Calculated properties

an intermediate of the gas-phase ligand exchange Rh(acac)(cod) + SiCl4 → Rh(cod)Cl + SiCl3OC(CH3)(CHC(CH3)(O)), singlet, with both the old and the new bonds; acac: acetylacetonate, cod: 1,5-cyclooctadiene by ωB97X-D3(BJ) -> length of the Rh–O bond that is cleaved in the reaction 2.13 Å, Mayer bond index of the Rh-O bond that the reaction cleaves 0.27, length of the Si–Cl bond that is cleaved in the reaction 2.42 Å, Mayer bond index of the Si-Cl bond that the reaction cleaves 0.60, Rh-Cl internuclear distance for the bond formed in going from reactants to products 2.41 Å, Mayer bond index of the Rh-Cl bond that the reaction creates 0.54